Crystal  Space group  Case  Theory  Remark  Result  measured
MnCo3Ga4  P4/mmm  -  DFT-r2SCAN  -  net magnetization 0.33 μB/atom  -
Ga3BN2As2  Pm  -  DFT-PBEsol  -  atomic volume 13.7 Å³/atom  -
LaYbH2O4  Pm  -2.4% biaxial strain in the (100) plane  DFT-PBEsol  -  atomic volume 11.2 Å³/atom  -
monoclinic germanium(IV) sulfide (GeS2)  P2_1/c, monoclinic  on the lattice of SiS2  GW (G0W0 from r²SCAN)  -  calculated band gap 3.78 eV  unstrained GeS2 (phase not stated): band gap = 3.4 eV
monoclinic C10H4Br2N4S4  P2_1/c, monoclinic  at 2 GPa  HSE06+D3(BJ)  -  softest optical mode frequency at q = 0 (negative if unstable) 38.34 cm^-1  -
tetragonal AsO4Sc4  I4/m, tetragonal  -  DFT-r2SCAN  -  formation energy from the elements -3.04 eV per atom  -
Fe2Ni  P-3m1  -1% biaxial strain in the (11-20) plane  DFT-PBEsol  -  atomic volume 10.8 Å³/atom  -
Cu2HfTe3  Imm2  -  DFT-HSE06  -  calculated band gap 1.33 eV  -
rhombohedral Mg2O6TiZr  R3, rhombohedral  -2.4% biaxial strain in the (11-20) plane  DFT-r2SCAN  -  atomic volume 10.5 Å³/atom  -
trigonal Ir3Si2  P-3m1, trigonal  +2% biaxial strain in the (0001) plane, other dimensions held  vdW-DF3-opt1  -  density of states N(E) averaged over approximately E_F ± 0.2 eV 0.219 states/eV per atom; ΔE vs. the undeformed cell 20.03 meV atom⁻¹; mean in-plane normal stress in the tension-positive convention 10.88 GPa  -
tetragonal AsCuLi2S4  I-42m, tetragonal  -  MACE-MPA-0 (machine-learned potential)  -  atomic volume 20.0 Å³/atom  -
Sc5Hf3C8  R-3m  on the lattice of Sc5Hf3N8  DFT-HSE06  -  density of states N(E) averaged over approximately E_F ± 0.4 eV 0.412 states/eV per atom  -
tetragonal Al3Co3W2  P4mm, tetragonal  -  DFT (LDA)  -  calculated band gap 0.00 eV  -
AgH4WNTe4  I-4  -  PET-OMAD-S+D3(BJ) (machine-learned potential)  -  atomic volume 19.3 Å³/atom  -
monoclinic Ag5ClS2  C2/m, monoclinic  -  PET-OMat-S (machine-learned potential)  -  formation energy from the elements -0.17 eV per atom  -
tetragonal Al3Ir2Pt  P4/mmm, tetragonal  on the lattice of Co2PtAl3  DFT-PBEsol  -  C33 414.1 GPa; C44 175.7 GPa; Poisson's ratio from the Hill-averaged bulk and shear moduli 0.330; longitudinal sound velocity v_l (polycrystalline) 6.118 km s⁻¹; isotropic aggregate V_S 3.079 km s⁻¹; θ_D^el 444.6 K  -
TiCr2AlC2  P63/mmc  at 5 GPa  PBEsol+SOC  -  net magnetization 0.12 μB/atom  -
tetragonal BrIKRb  P4/mmm, tetragonal  -0.8% biaxial strain in the (110) plane  DFT-PBEsol  -  softest optical mode frequency at q = 0 (negative if unstable) 26.54 cm^-1; direction-averaged optical dielectric constant 2.770; zero-frequency electronic refractive index (directional average) 1.664  -
tetragonal AsKSr  P4/nmm, tetragonal  on the lattice of KSrSb  TASK  -  calculated band gap 2.47 eV  -
monoclinic AcBiK2Se4  P2/m, monoclinic  -  DFT-r2SCAN  -  atomic volume 32.7 Å³/atom  -
perovskite-type CMn4  Pm-3m, cubic  -  DFT (LDA)  doubtful: the run may have ended in a false, metastable or unconverged electronic or spin state  net magnetization 0.00 μB/atom  -
Sb4Te2S  R-3m  -  PET-OMat-S+D3(BJ) (machine-learned potential)  doubtful: it relaxed to a cell whose proportions differ from the given one's by over 8%  atomic volume 29.2 Å³/atom  -
orthorhombic CaGaLaSn  Amm2, orthorhombic  -  DFT-r2SCAN  -  a-axis length 4.356 angstrom; b lattice parameter 4.737 angstrom; cell parameter along the c axis 11.41 angstrom; calculated density 5.181 g/cm³; ⟨d_NN⟩ 3.015 angstrom  -
rhombohedral H4MnNS6Sb3  R3, rhombohedral  -  DFT-r2SCAN  -  net magnetization 0.33 μB/atom  -